Relaxed structures from a DFT study of an O vacancy near the interface of amorphous HfO2 on monolayer WS2

They can include metastable forms and reference structures, such as a clean host or a free molecule. Learned potentials proposed many of the starting structures, and made any amorphous part.

A periodic cell (H8Hf46O95S32W16, charge +1, net moment 1 μB), relaxed in r2SCAN+rVV10:
197
Lattice="12.6808 0 0 0 10.9819 0 0 0 19.6542" pbc="T T T"
S 9.415 9.801 1.428
S 12.637 9.775 1.396
S 1.483 1.543 1.502
S 7.789 1.54 1.465
S 4.634 1.552 1.516
S 11.001 1.551 1.486
S 9.42 4.243 1.47
S 3.078 4.284 1.534
S 6.218 4.273 1.509
S 12.596 4.264 1.49
S 1.496 7.016 1.481
S 4.628 7.047 1.535
S 7.794 7.002 1.486
S 10.985 7.01 1.454
S 3.09 9.789 1.491
S 6.224 9.797 1.502
W 9.39 0.631 3.015
W 12.563 0.566 3.027
W 7.832 3.369 3.045
W 9.383 6.066 3.022
W 12.581 6.107 3.03
W 1.488 8.857 3.024
W 7.813 8.857 3.011
W 11.056 8.897 2.971
W 3.06 0.624 3.071
W 6.225 0.623 3.065
W 1.49 3.375 3.084
W 4.651 3.367 3.092
W 10.994 3.37 3.062
W 3.059 6.109 3.086
W 6.226 6.109 3.066
W 4.664 8.875 3.076
S 10.967 7.052 4.533
S 9.428 9.745 4.521
S 1.434 1.51 4.599
S 4.644 1.53 4.646
S 7.824 1.538 4.61
S 10.963 1.511 4.611
S 6.255 4.285 4.631
S 9.409 4.276 4.628
S 12.57 4.3 4.622
S 1.465 7.038 4.612
S 4.657 7.037 4.64
S 7.832 7.039 4.589
S 12.601 9.738 4.593
S 3.054 9.769 4.622
S 6.268 9.773 4.628
S 3.076 4.287 4.669
H 8.991 10.104 6.681
H 11.407 7.372 6.781
O 2.46 1.943 7.244
H 8.988 3.333 7.17
O 11.861 10.61 7.328
O 12.035 2.538 7.385
H 6.279 5.355 7.389
O 12.165 7.436 7.381
O 9.116 10.75 7.388
Hf 10.696 1.161 7.571
O 1.559 4.69 7.626
O 6.657 6.231 7.578
O 3.619 6.571 7.575
O 5.313 3.806 7.778
O 4.277 9.71 7.859
O 8.927 2.759 7.955
O 1.879 9.683 8.012
Hf 3.577 4.687 8.199
Hf 3.061 0.429 8.336
O 5.132 1.018 8.296
Hf 1.038 2.776 8.345
O 11.018 4.884 8.428
Hf 12.621 9.218 8.423
O 7.523 8.931 8.482
Hf 0.088 5.76 8.562
Hf 6.542 2.52 8.665
Hf 3.239 8.12 8.659
Hf 5.941 10.149 8.873
O 1.291 7.411 9.107
Hf 7.149 7.016 9.25
O 7.473 0.622 9.306
O 1.006 1.044 9.328
O 9.047 6.325 9.417
O 10.652 8.777 9.415
Hf 9.066 10.019 9.418
O 10.422 0.694 9.496
O 2.997 3.142 9.542
O 7.443 4.272 9.599
Hf 9.563 4.299 9.635
O 5.25 8.005 9.61
O 0.686 4.189 10.002
O 3.589 5.557 10.088
O 3.121 0.121 10.353
O 12.123 6.476 10.432
O 0.407 9.609 10.395
O 5.916 2.463 10.557
O 11.114 3.103 10.634
O 3.026 8.216 10.822
O 8.383 8.486 10.844
O 5.76 10.503 10.817
Hf 10.131 7.278 10.886
O 8.546 2.577 11.136
O 6.472 6.154 11.082
Hf 1.125 0.433 11.21
Hf 0.875 7.817 11.184
Hf 2.739 4 11.322
Hf 4.577 6.839 11.335
Hf 10.28 1.49 11.406
O 10.198 5.268 11.397
O 8.863 10.852 11.375
Hf 7.072 1.003 11.456
Hf 6.769 4.107 11.557
Hf 12.131 4.631 11.625
Hf 3.999 10.083 11.856
O 1.416 5.527 11.973
O 1.662 2.287 12.069
O 11.57 8.186 12.102
O 4.764 4.307 12.203
O 12.008 0.656 12.325
O 5.205 8.509 12.496
O 2.05 10.187 12.526
Hf 8.196 9.231 12.778
O 8.135 4.623 13.047
O 9.213 7.333 12.96
O 4.482 0.479 13.135
O 6.773 2.388 13.1
O 1.44 7.87 13.085
O 3.687 6.526 13.194
O 7.102 10.834 13.226
O 12.222 3.616 13.405
O 9.776 1.582 13.456
O 2.658 4.032 13.641
O 12.153 6.149 13.732
O 9.852 9.763 13.684
Hf 1.734 6.065 14.024
Hf 11.021 7.886 13.959
Hf 1.213 2.614 14.092
Hf 11.167 0.256 14.228
O 5.955 5.904 14.181
Hf 8.447 2.968 14.297
Hf 4.54 4.451 14.368
Hf 7.983 6.229 14.383
Hf 4.986 7.717 14.363
O 7.131 8.239 14.385
Hf 1.571 9.417 14.403
Hf 5.846 0.841 14.483
O 12.204 9.463 14.531
O 1.637 0.547 14.613
O 3.508 9.074 14.928
O 4.74 2.504 15.083
O 9.931 6.256 15.157
O 12.377 1.782 15.341
Hf 11.497 4.848 15.251
O 0.863 4.585 15.4
O 1.314 7.518 15.447
O 10.137 3.279 15.508
O 7.761 4.469 15.527
O 3.374 5.78 15.491
O 7.538 1.709 15.631
O 5.743 10.245 15.73
O 2.219 2.634 16.114
O 10.78 0.191 16.231
O 9.325 8.855 16.156
O 5.224 7.745 16.384
O 11.847 6.614 16.529
O 7.758 6.831 16.473
Hf 1.409 0.759 16.617
O 5.218 4.462 16.599
Hf 7.112 8.838 16.628
O 1.387 9.736 16.694
Hf 3.962 9.48 16.91
Hf 11.107 2.18 16.998
Hf 4.213 2.572 17.064
Hf 9.969 7.176 17.137
O 3.368 0.521 17.17
O 11.785 4.11 17.242
Hf 1.15 3.977 17.34
Hf 0.728 7.758 17.273
Hf 7.126 5.042 17.353
Hf 3.726 6.002 17.453
O 7.892 10.552 17.503
Hf 7.61 1.595 17.637
Hf 9.889 10.148 17.708
O 1.536 5.917 17.813
O 2.966 7.931 17.767
O 0.318 1.94 17.885
O 11.362 8.665 17.917
O 5.682 1.668 17.967
O 3.15 4.013 18.067
O 9.72 1.278 18.187
O 7.815 3.455 18.214
O 9.118 5.647 18.209
O 5.625 9.274 18.201
O 8.656 8.359 18.422
O 5.583 6.024 18.513
H 9.505 4.941 18.742
H 5.879 9.99 18.8
H 5.721 6.723 19.169
H 8.419 8.041 19.305

A periodic cell (H8Hf46O95S32W16, charge +2), relaxed in r2SCAN+rVV10:
197
Lattice="12.6808 0 0 0 10.9819 0 0 0 19.6542" pbc="T T T"
S 1.452 1.504 1.509
S 4.593 1.507 1.524
S 7.754 1.502 1.48
S 10.962 1.507 1.5
S 3.027 4.242 1.548
S 6.173 4.239 1.511
S 9.372 4.221 1.494
S 12.555 4.226 1.499
S 1.457 6.979 1.494
S 4.588 7.004 1.539
S 7.754 6.968 1.49
S 10.958 6.963 1.451
S 3.042 9.748 1.504
S 12.567 9.741 1.453
S 6.178 9.752 1.522
S 9.376 9.762 1.453
W 9.356 0.59 3.033
W 9.361 6.068 3.029
W 12.542 6.068 3.044
W 1.449 8.815 3.044
W 7.78 8.816 3.028
W 10.971 8.811 2.993
W 3.019 0.585 3.087
W 6.187 0.591 3.076
W 12.539 0.57 3.05
W 1.439 3.322 3.095
W 4.611 3.326 3.098
W 7.775 3.329 3.052
W 10.957 3.33 3.069
W 3.024 6.076 3.096
W 6.186 6.073 3.072
W 4.609 8.827 3.088
S 9.385 9.71 4.545
S 1.409 1.476 4.631
S 7.782 1.502 4.62
S 10.928 1.477 4.618
S 6.21 4.249 4.638
S 9.361 4.252 4.617
S 12.528 4.259 4.636
S 1.428 6.995 4.63
S 7.791 6.997 4.605
S 10.937 6.994 4.566
S 3.011 9.728 4.641
S 6.219 9.732 4.635
S 12.535 9.706 4.58
S 4.607 1.492 4.659
S 3.03 4.244 4.67
S 4.619 6.995 4.652
H 9.025 10.101 6.707
H 11.282 7.382 6.937
O 2.472 1.957 7.228
H 9.021 3.347 7.179
O 11.866 10.612 7.308
O 12.051 2.542 7.353
H 6.287 5.36 7.413
O 12.133 7.45 7.388
O 9.127 10.777 7.388
Hf 10.716 1.167 7.605
O 1.574 4.705 7.611
O 6.676 6.239 7.565
O 3.63 6.582 7.574
O 5.322 3.822 7.776
O 4.288 9.731 7.844
O 8.951 2.759 7.952
O 1.887 9.704 7.993
Hf 3.587 4.698 8.213
Hf 3.073 0.448 8.332
O 5.145 1.033 8.288
Hf 1.046 2.791 8.335
O 11.019 4.902 8.403
Hf 12.631 9.231 8.422
O 7.539 8.945 8.474
Hf 0.097 5.766 8.56
Hf 3.246 8.143 8.642
Hf 6.553 2.531 8.668
Hf 5.952 10.16 8.869
O 1.296 7.431 9.083
Hf 7.163 7.028 9.243
O 7.486 0.634 9.305
O 1.008 1.057 9.313
O 9.06 6.343 9.411
O 10.66 8.789 9.409
Hf 9.073 10.03 9.428
O 10.45 0.689 9.515
O 2.997 3.15 9.542
O 7.46 4.283 9.592
Hf 9.579 4.316 9.628
O 5.264 8.027 9.595
O 0.67 4.203 9.97
O 3.611 5.558 10.098
O 3.128 0.142 10.348
O 12.14 6.488 10.43
O 0.417 9.625 10.388
O 5.927 2.476 10.555
O 11.119 3.112 10.624
O 3.034 8.235 10.798
O 8.393 8.498 10.843
O 5.767 10.517 10.811
Hf 10.146 7.29 10.884
O 8.552 2.589 11.141
O 6.476 6.163 11.072
Hf 1.134 0.452 11.2
Hf 0.888 7.834 11.174
Hf 2.784 4.002 11.338
Hf 4.589 6.875 11.318
Hf 10.287 1.507 11.415
O 10.215 5.28 11.388
O 8.871 10.866 11.379
Hf 7.079 1.014 11.458
Hf 6.788 4.117 11.555
Hf 12.149 4.636 11.615
Hf 4.009 10.11 11.856
O 1.437 5.513 11.965
O 1.673 2.302 12.062
O 11.587 8.202 12.095
O 4.785 4.281 12.214
O 12.023 0.672 12.323
O 5.205 8.528 12.496
O 2.057 10.2 12.515
Hf 8.213 9.243 12.779
O 8.153 4.635 13.046
O 9.229 7.344 12.956
O 4.494 0.509 13.127
O 6.79 2.397 13.103
O 1.461 7.874 13.07
O 3.705 6.524 13.171
O 7.108 10.839 13.224
O 12.232 3.624 13.402
O 9.791 1.593 13.461
O 2.678 4.035 13.646
O 12.171 6.159 13.724
O 9.87 9.773 13.683
Hf 1.753 6.069 14.011
Hf 11.041 7.895 13.95
Hf 1.226 2.622 14.085
Hf 11.187 0.264 14.221
O 5.971 5.906 14.18
Hf 8.464 2.981 14.294
Hf 4.562 4.449 14.364
Hf 7.998 6.24 14.38
Hf 4.993 7.713 14.355
O 7.139 8.248 14.379
Hf 1.588 9.426 14.39
Hf 5.86 0.854 14.48
O 12.223 9.47 14.533
O 1.653 0.556 14.608
O 3.526 9.085 14.917
O 4.763 2.514 15.098
Hf 11.515 4.859 15.241
O 9.947 6.268 15.153
O 12.396 1.792 15.341
O 0.88 4.595 15.393
O 1.337 7.524 15.434
O 10.153 3.292 15.509
O 7.778 4.48 15.53
O 3.403 5.798 15.479
O 7.554 1.72 15.628
O 5.756 10.267 15.739
O 2.238 2.643 16.113
O 10.79 0.207 16.223
O 9.332 8.871 16.152
O 5.239 7.761 16.375
O 11.862 6.629 16.521
O 7.773 6.846 16.473
Hf 1.427 0.77 16.61
O 5.235 4.471 16.622
Hf 7.124 8.855 16.615
O 1.416 9.743 16.689
Hf 3.971 9.489 16.897
Hf 11.124 2.192 16.992
Hf 4.23 2.576 17.075
Hf 9.982 7.186 17.128
O 3.384 0.531 17.178
O 11.803 4.121 17.241
Hf 1.167 3.986 17.329
Hf 0.75 7.765 17.255
Hf 7.139 5.056 17.351
Hf 3.745 6.008 17.445
O 7.9 10.563 17.52
Hf 7.627 1.611 17.625
Hf 9.904 10.159 17.688
O 1.554 5.927 17.808
O 2.986 7.939 17.767
O 0.336 1.948 17.887
O 11.372 8.678 17.92
O 5.702 1.677 17.986
O 3.166 4.022 18.075
O 9.735 1.29 18.189
O 7.822 3.469 18.227
O 9.141 5.659 18.213
O 5.639 9.275 18.205
O 8.673 8.364 18.424
O 5.606 6.084 18.517
H 9.54 4.918 18.683
H 5.9 10.024 18.757
H 5.764 6.912 18.991
H 8.437 8.034 19.3

A periodic cell (H8Hf46O95S32W16), relaxed in r2SCAN+rVV10:
197
Lattice="12.6808 0 0 0 10.9819 0 0 0 19.6542" pbc="T T T"
S 7.703 1.525 1.272
S 10.948 6.982 1.421
S 9.396 9.838 1.447
S 12.58 9.758 1.436
S 1.441 1.534 1.49
S 4.589 1.538 1.516
S 10.929 1.509 1.522
S 9.352 4.242 1.491
S 12.53 4.241 1.492
S 3.018 4.268 1.535
S 6.189 4.262 1.512
S 1.446 6.996 1.481
S 4.582 7.04 1.521
S 7.755 7.02 1.466
S 3.037 9.775 1.484
S 6.174 9.807 1.506
W 12.561 0.566 3.038
W 6.271 0.687 3.048
W 9.167 0.734 3.015
W 7.769 3.221 3.032
W 9.345 6.124 3.014
W 12.52 6.089 3.031
W 1.451 8.836 3.028
W 11.009 8.816 2.976
W 7.782 8.864 3.001
W 2.997 0.605 3.068
W 10.938 3.35 3.068
W 1.426 3.35 3.085
W 4.602 3.36 3.082
W 3.022 6.1 3.079
W 6.195 6.134 3.053
W 4.592 8.863 3.068
S 9.392 9.794 4.492
S 1.402 1.506 4.623
S 4.612 1.518 4.625
S 10.888 1.471 4.607
S 6.228 4.274 4.6
S 9.323 4.274 4.599
S 12.508 4.279 4.626
S 1.422 7.013 4.611
S 4.619 7.029 4.633
S 10.924 7.02 4.567
S 7.788 7.06 4.587
S 12.549 9.721 4.569
S 3.01 9.755 4.626
S 6.22 9.789 4.602
S 3.028 4.272 4.658
S 7.731 1.55 4.773
H 8.976 10.097 6.665
H 11.438 7.389 6.768
H 8.965 3.325 7.167
O 2.466 1.966 7.273
O 11.892 10.63 7.341
O 12.027 2.547 7.416
H 6.285 5.37 7.369
O 12.179 7.455 7.392
O 9.143 10.707 7.397
Hf 10.692 1.161 7.53
O 1.563 4.698 7.645
O 6.66 6.238 7.589
O 3.624 6.572 7.61
O 5.314 3.812 7.803
O 4.283 9.723 7.874
O 8.927 2.776 7.971
O 1.887 9.699 8.036
Hf 3.579 4.685 8.224
O 5.138 1.028 8.317
Hf 3.072 0.448 8.355
Hf 1.031 2.787 8.367
O 11.025 4.902 8.436
Hf 12.629 9.232 8.438
O 7.53 8.925 8.502
Hf 0.095 5.774 8.57
Hf 6.558 2.525 8.662
Hf 3.243 8.137 8.67
Hf 5.952 10.153 8.88
O 1.297 7.423 9.125
O 7.481 0.619 9.308
O 1.016 1.055 9.35
Hf 7.159 7.008 9.263
O 9.06 6.335 9.43
O 10.67 8.785 9.437
Hf 9.077 10.021 9.418
O 10.413 0.71 9.479
O 3 3.15 9.575
O 7.451 4.291 9.611
Hf 9.573 4.305 9.636
O 5.261 8.013 9.62
O 0.679 4.203 10.008
O 3.607 5.556 10.12
O 3.133 0.142 10.375
O 12.132 6.486 10.447
O 0.416 9.622 10.416
O 5.937 2.465 10.563
O 11.12 3.111 10.644
O 3.034 8.235 10.827
O 5.771 10.504 10.827
Hf 10.144 7.285 10.907
O 8.396 8.487 10.862
O 8.553 2.579 11.131
O 6.476 6.156 11.103
Hf 1.138 0.446 11.228
Hf 0.879 7.83 11.2
Hf 4.588 6.87 11.338
Hf 10.285 1.492 11.397
Hf 2.77 4.009 11.356
O 10.206 5.274 11.408
O 8.87 10.855 11.38
Hf 7.082 1.005 11.465
Hf 6.786 4.105 11.571
Hf 12.141 4.639 11.633
Hf 4.013 10.107 11.879
O 1.426 5.526 11.99
O 1.674 2.298 12.091
O 11.578 8.188 12.129
O 4.782 4.271 12.232
O 12.015 0.669 12.328
O 5.207 8.524 12.518
O 2.064 10.202 12.545
Hf 8.207 9.235 12.79
O 9.224 7.337 12.981
O 6.796 2.381 13.114
O 8.147 4.615 13.063
O 1.463 7.881 13.094
O 4.508 0.498 13.152
O 3.698 6.524 13.185
O 7.114 10.834 13.24
O 12.233 3.628 13.42
O 9.781 1.589 13.456
O 2.67 4.044 13.666
O 12.164 6.162 13.745
O 9.862 9.774 13.688
Hf 1.744 6.077 14.036
Hf 11.021 7.893 13.995
Hf 1.225 2.624 14.112
Hf 11.174 0.27 14.231
O 5.965 5.909 14.182
Hf 8.449 2.956 14.338
Hf 4.556 4.455 14.384
Hf 7.994 6.225 14.39
Hf 4.983 7.713 14.377
O 7.139 8.241 14.397
Hf 1.581 9.426 14.421
Hf 5.876 0.85 14.512
O 12.214 9.477 14.528
O 1.65 0.558 14.629
O 3.517 9.082 14.952
O 4.749 2.507 15.095
O 9.939 6.234 15.17
Hf 11.511 4.844 15.251
O 12.387 1.797 15.351
O 0.879 4.597 15.415
O 10.147 3.277 15.518
O 7.759 4.475 15.535
O 3.398 5.819 15.49
O 1.322 7.532 15.456
O 7.54 1.717 15.681
O 5.751 10.245 15.742
O 2.225 2.645 16.131
O 9.383 8.825 16.14
O 10.806 0.194 16.237
O 5.241 7.745 16.39
O 11.862 6.627 16.519
O 7.776 6.828 16.479
Hf 1.415 0.767 16.632
O 5.221 4.476 16.596
Hf 7.139 8.832 16.626
O 1.36 9.749 16.705
Hf 4 9.496 16.929
Hf 11.111 2.186 17.014
Hf 4.218 2.59 17.073
O 3.374 0.523 17.178
O 11.791 4.121 17.246
Hf 9.989 7.165 17.155
Hf 0.732 7.773 17.285
Hf 1.156 3.991 17.357
Hf 7.139 5.046 17.365
O 7.936 10.553 17.436
Hf 3.738 6.025 17.461
Hf 7.609 1.579 17.739
Hf 9.915 10.148 17.713
O 1.546 5.934 17.818
O 2.978 7.954 17.767
O 0.325 1.953 17.895
O 11.388 8.656 17.932
O 5.673 1.69 17.982
O 3.159 4.037 18.069
O 9.749 1.26 18.202
O 7.867 3.457 18.178
O 9.109 5.664 18.241
O 5.667 9.261 18.201
O 8.67 8.379 18.409
O 5.592 6.018 18.516
H 9.473 4.988 18.829
H 5.907 9.886 18.902
H 5.722 6.65 19.238
H 8.431 8.096 19.304

A periodic cell (H8Hf46O95S32W16), relaxed in r2SCAN+rVV10:
197
Lattice="12.6808 0 0 0 10.9819 0 0 0 19.6542" pbc="T T T"
S 0.052 9.784 1.275
S 9.467 9.803 1.404
S 1.515 1.56 1.498
S 4.684 1.572 1.506
S 7.844 1.551 1.453
S 11.061 1.567 1.475
S 3.13 4.308 1.524
S 6.265 4.283 1.505
S 9.472 4.25 1.455
S 12.642 4.292 1.477
S 1.541 7.035 1.467
S 7.833 7.003 1.481
S 4.675 7.066 1.526
S 11.019 7.059 1.461
S 3.143 9.812 1.475
S 6.273 9.82 1.484
W 12.6 0.487 2.997
W 9.445 0.636 2.999
W 7.886 3.378 3.037
W 9.41 6.063 3.016
W 12.625 6.132 3.016
W 1.515 8.893 3.002
W 7.837 8.853 2.998
W 11.202 8.997 2.952
W 3.108 0.644 3.054
W 6.279 0.642 3.054
W 1.535 3.415 3.073
W 4.697 3.382 3.087
W 11.051 3.399 3.056
W 3.11 6.134 3.077
W 6.266 6.122 3.062
W 4.717 8.893 3.065
S 11.006 7.11 4.495
S 9.486 9.737 4.494
S 1.457 1.518 4.559
S 4.69 1.543 4.636
S 7.885 1.544 4.597
S 11.017 1.519 4.606
S 6.303 4.293 4.626
S 9.459 4.28 4.63
S 12.617 4.332 4.613
S 7.871 7.046 4.58
S 1.506 7.066 4.593
S 4.702 7.059 4.635
S 3.1 9.791 4.603
S 6.318 9.793 4.622
S 3.123 4.31 4.665
S 0.011 9.741 4.664
H 8.978 10.109 6.647
H 11.508 7.368 6.666
H 8.949 3.333 7.161
O 2.445 1.939 7.257
O 12.012 2.546 7.418
H 6.271 5.361 7.365
O 12.173 7.427 7.375
O 11.848 10.624 7.362
O 9.101 10.732 7.378
Hf 10.669 1.169 7.533
O 1.543 4.686 7.639
O 6.639 6.231 7.59
O 3.609 6.567 7.583
O 5.3 3.799 7.783
O 4.263 9.702 7.872
O 8.894 2.766 7.953
O 1.867 9.675 8.029
Hf 3.564 4.682 8.193
Hf 3.045 0.421 8.34
O 5.116 1.014 8.305
Hf 1.025 2.77 8.356
O 11.006 4.877 8.447
Hf 12.608 9.21 8.417
O 7.505 8.926 8.489
Hf 0.072 5.76 8.56
Hf 6.528 2.517 8.665
Hf 3.227 8.111 8.67
Hf 5.927 10.146 8.877
O 1.282 7.397 9.125
O 7.457 0.617 9.305
O 1.002 1.042 9.343
Hf 7.134 7.013 9.258
O 9.03 6.316 9.424
O 10.641 8.774 9.419
Hf 9.056 10.019 9.403
O 10.383 0.712 9.476
O 2.989 3.141 9.548
O 7.425 4.269 9.608
Hf 9.546 4.29 9.642
O 5.234 7.997 9.622
O 0.682 4.183 10.022
O 3.572 5.555 10.089
O 3.11 0.112 10.36
O 12.105 6.472 10.434
O 0.393 9.602 10.398
O 5.904 2.456 10.562
O 11.102 3.1 10.647
O 3.012 8.21 10.836
O 8.37 8.48 10.845
O 5.75 10.496 10.824
Hf 10.116 7.274 10.888
O 8.535 2.57 11.134
O 6.461 6.15 11.093
Hf 1.112 0.423 11.22
Hf 0.859 7.811 11.192
Hf 2.709 3.999 11.319
Hf 4.561 6.825 11.345
Hf 10.268 1.479 11.398
O 10.181 5.265 11.405
O 8.85 10.844 11.371
Hf 7.063 0.998 11.457
Hf 6.75 4.101 11.563
Hf 12.114 4.631 11.633
Hf 3.986 10.072 11.86
O 1.397 5.534 11.981
O 1.65 2.277 12.079
O 11.552 8.178 12.11
O 4.747 4.312 12.203
O 11.99 0.647 12.328
O 5.195 8.501 12.501
O 2.039 10.182 12.537
Hf 8.179 9.224 12.778
O 9.196 7.327 12.963
O 4.47 0.464 13.143
O 6.759 2.381 13.102
O 8.119 4.615 13.05
O 1.421 7.868 13.095
O 3.668 6.526 13.203
O 7.091 10.83 13.229
O 12.209 3.613 13.411
O 9.758 1.577 13.453
O 2.638 4.032 13.645
O 12.134 6.145 13.739
O 9.832 9.758 13.687
Hf 1.713 6.065 14.036
Hf 11 7.882 13.968
Hf 1.198 2.609 14.102
Hf 11.144 0.253 14.239
O 5.938 5.902 14.18
Hf 8.431 2.96 14.305
Hf 4.521 4.452 14.373
Hf 7.966 6.223 14.387
Hf 4.97 7.716 14.37
O 7.117 8.233 14.388
Hf 1.554 9.411 14.417
Hf 5.834 0.834 14.489
O 12.184 9.462 14.529
O 1.621 0.542 14.623
O 3.492 9.069 14.94
O 4.718 2.497 15.077
O 9.914 6.248 15.16
O 12.355 1.775 15.343
Hf 11.481 4.842 15.259
O 0.846 4.58 15.409
O 10.12 3.271 15.511
O 7.741 4.463 15.527
O 3.355 5.782 15.495
O 1.29 7.516 15.459
O 7.523 1.703 15.638
O 5.731 10.236 15.732
O 2.197 2.629 16.119
O 10.764 0.181 16.244
O 9.316 8.844 16.161
O 5.212 7.738 16.386
O 11.832 6.603 16.534
O 7.742 6.822 16.473
Hf 1.39 0.751 16.628
O 5.198 4.457 16.584
Hf 7.105 8.828 16.636
O 1.354 9.731 16.695
Hf 3.958 9.476 16.924
Hf 11.088 2.173 17.009
Hf 4.194 2.57 17.06
Hf 9.955 7.169 17.145
O 3.351 0.513 17.168
O 11.765 4.104 17.246
Hf 0.704 7.758 17.293
Hf 1.13 3.972 17.353
Hf 7.11 5.035 17.359
Hf 3.705 6 17.46
O 7.885 10.546 17.492
Hf 7.592 1.584 17.651
Hf 9.875 10.141 17.738
O 1.519 5.914 17.817
O 2.95 7.93 17.763
O 0.3 1.939 17.887
O 11.347 8.651 17.909
O 5.661 1.666 17.956
O 3.133 4.009 18.062
O 9.701 1.271 18.191
O 7.803 3.446 18.203
O 9.095 5.64 18.208
O 5.62 9.26 18.201
O 8.636 8.355 18.421
O 5.56 5.995 18.51
H 9.472 4.965 18.79
H 5.868 9.917 18.869
H 5.667 6.595 19.264
H 8.4 8.049 19.309

A periodic cell (H8Hf46O95S32W16, charge +2), relaxed in HSE06+D3(BJ):
197
Lattice="12.6808 0 0 0 10.9819 0 0 0 19.6542" pbc="T T T"
S 1.411 1.527 1.518
S 4.559 1.531 1.53
S 7.722 1.526 1.501
S 10.922 1.532 1.52
S 9.336 4.247 1.516
S 2.988 4.264 1.549
S 6.142 4.262 1.524
S 12.511 4.251 1.514
S 1.415 7.002 1.502
S 4.556 7.026 1.542
S 7.722 6.994 1.508
S 10.918 6.988 1.476
S 3.003 9.771 1.51
S 6.144 9.777 1.532
S 9.338 9.784 1.478
S 12.523 9.767 1.47
W 9.32 0.613 3.042
W 9.324 6.092 3.039
W 12.505 6.093 3.046
W 1.411 8.839 3.038
W 7.741 8.84 3.032
W 10.932 8.836 3.002
W 2.983 0.609 3.078
W 6.15 0.615 3.074
W 12.503 0.595 3.053
W 1.401 3.346 3.088
W 4.573 3.35 3.089
W 7.738 3.353 3.057
W 10.919 3.354 3.075
W 2.987 6.099 3.083
W 6.149 6.097 3.07
W 4.571 8.85 3.079
S 9.345 9.733 4.541
S 1.38 1.503 4.615
S 4.568 1.517 4.637
S 7.742 1.525 4.61
S 10.897 1.501 4.609
S 2.992 4.269 4.642
S 6.166 4.272 4.622
S 9.323 4.275 4.611
S 12.497 4.282 4.622
S 1.396 7.02 4.609
S 4.577 7.019 4.63
S 7.749 7.021 4.596
S 10.903 7.019 4.562
S 12.503 9.731 4.568
S 2.974 9.753 4.618
S 6.175 9.755 4.617
H 9.048 10.107 6.707
H 11.32 7.387 6.885
O 2.482 1.954 7.242
H 9.03 3.333 7.164
O 11.86 10.608 7.308
O 12.048 2.534 7.368
H 6.29 5.354 7.443
O 12.149 7.458 7.367
O 9.131 10.77 7.396
Hf 10.717 1.162 7.616
O 1.587 4.699 7.621
O 6.706 6.218 7.58
O 3.635 6.565 7.623
O 5.323 3.822 7.819
O 8.968 2.756 7.938
O 4.287 9.735 7.852
O 1.885 9.706 7.984
Hf 3.068 0.446 8.339
O 5.149 1.027 8.298
Hf 1.046 2.791 8.339
Hf 3.587 4.685 8.263
O 10.996 4.941 8.366
Hf 12.629 9.229 8.414
O 7.54 8.946 8.489
Hf 0.093 5.762 8.552
Hf 3.236 8.154 8.632
Hf 6.553 2.521 8.687
Hf 5.952 10.162 8.873
O 1.287 7.437 9.076
Hf 7.169 7.031 9.248
O 7.486 0.622 9.319
O 1.023 1.055 9.32
O 9.051 6.339 9.428
O 10.666 8.778 9.409
Hf 9.079 10.02 9.435
O 10.445 0.678 9.524
O 2.966 3.157 9.582
O 7.495 4.234 9.613
Hf 9.602 4.323 9.606
O 5.274 8.027 9.591
O 0.578 4.193 9.91
O 3.651 5.512 10.16
O 3.132 0.136 10.359
O 12.168 6.481 10.435
O 0.424 9.625 10.383
O 5.94 2.458 10.575
O 11.084 3.1 10.631
O 3.039 8.229 10.769
O 5.768 10.497 10.814
Hf 10.164 7.278 10.88
O 8.413 8.486 10.854
O 6.464 6.131 11.06
Hf 1.148 0.448 11.202
O 8.539 2.549 11.197
Hf 0.896 7.846 11.163
Hf 4.601 6.906 11.301
Hf 10.281 1.49 11.43
Hf 2.879 3.966 11.413
O 10.239 5.277 11.371
O 8.875 10.847 11.389
Hf 7.08 0.99 11.479
Hf 6.82 4.088 11.573
Hf 12.166 4.612 11.6
Hf 4.02 10.124 11.874
O 1.462 5.42 11.972
O 1.702 2.282 12.082
O 11.605 8.185 12.09
O 12.032 0.667 12.322
O 4.831 4.18 12.277
O 5.175 8.521 12.516
O 2.064 10.177 12.513
Hf 8.243 9.224 12.791
O 9.251 7.329 12.959
O 4.528 0.519 13.126
O 6.817 2.363 13.136
O 8.174 4.614 13.066
O 3.734 6.468 13.145
O 1.496 7.837 13.055
O 7.118 10.803 13.233
O 12.254 3.611 13.398
O 9.814 1.567 13.481
O 2.711 4.001 13.684
O 12.196 6.144 13.734
O 9.899 9.748 13.69
Hf 11.063 7.874 13.938
Hf 1.777 6.037 14
Hf 1.233 2.605 14.091
Hf 11.215 0.241 14.222
O 5.995 5.879 14.192
Hf 8.489 2.96 14.309
Hf 4.594 4.419 14.394
Hf 8.018 6.223 14.393
Hf 4.998 7.669 14.358
O 7.146 8.217 14.37
Hf 1.607 9.392 14.387
Hf 5.89 0.839 14.493
O 12.245 9.445 14.521
O 1.651 0.522 14.613
O 3.544 9.062 14.922
O 4.786 2.482 15.131
Hf 11.539 4.851 15.248
O 9.972 6.269 15.158
O 12.409 1.773 15.34
O 0.9 4.569 15.394
O 1.344 7.497 15.422
O 10.179 3.286 15.508
O 7.797 4.466 15.543
O 3.439 5.809 15.468
O 7.576 1.703 15.646
O 5.775 10.258 15.762
O 2.247 2.608 16.123
O 10.819 0.187 16.226
O 9.33 8.858 16.169
O 5.259 7.755 16.371
O 7.788 6.831 16.482
Hf 1.438 0.738 16.61
O 5.238 4.452 16.631
O 11.875 6.598 16.551
Hf 7.136 8.842 16.625
O 1.427 9.712 16.683
Hf 3.994 9.462 16.899
Hf 11.142 2.171 16.987
Hf 4.239 2.538 17.094
Hf 9.995 7.173 17.14
O 3.388 0.501 17.192
O 11.827 4.09 17.24
Hf 0.773 7.735 17.245
Hf 1.182 3.955 17.329
Hf 7.151 5.04 17.359
Hf 3.753 5.98 17.445
O 7.912 10.546 17.54
Hf 7.637 1.593 17.644
Hf 9.915 10.143 17.683
O 1.578 5.899 17.801
O 3 7.912 17.761
O 0.348 1.919 17.882
O 11.377 8.661 17.918
O 5.714 1.661 18.005
O 3.173 3.995 18.074
O 9.748 1.274 18.179
O 7.821 3.453 18.235
O 9.146 5.644 18.219
O 5.656 9.233 18.215
O 8.699 8.35 18.441
O 5.606 6.062 18.521
H 9.534 4.917 18.711
H 5.911 9.953 18.799
H 5.76 6.881 19.001
H 8.463 8.032 19.316
